First-principles data

Sr2AgGaO4 in P4/mmm was studied in r2SCAN, where its theoretical lowest direct bandgap equals 2.176 eV.